Calculated properties

EAM (force field) predicts that η2-CuAl (C2/m, #12) (ε_biax = -1.2% in the (001) plane) has an E_strain of 3.675 meV/atom and a direction-averaged in-plane stress σ_ip (positive for tension) of -3.162 GPa.
MACE-MPA-0 (machine-learned potential) gives Zr2CN (C2/m, #12) (uniaxial ε_[010] = -2.4%, ε_⊥ = 0) an E_strain of 10.29 meV/atom and a uniaxial stress (+ tensile, − compressive) of -10.89 GPa.